First-principles data

compound; symmetry; theory; remark; energy of mixing from LiAgS and LiAgSe in the Pmn21 structure [meV/atom]
Ag4 Li4 S3 Se1; No. 8; HSE06; doubtful: it includes the strain energy of another functional's geometry; 2.006
Li2Ag2SeS; Pm; LDA; -; 2.934